According to r2SCAN, TiPdSi (P-62m, #189) has a transverse speed of sound in a polycrystal of 3.567 km/s and an elastic Debye temperature of 483.0 K.

According to PET-OMat-S (machine-learned potential), NiRhF$_{6}$ (P-3, #147) has a transverse speed of sound in a polycrystal of 2.542 km/s and an elastic Debye temperature of 359.2 K.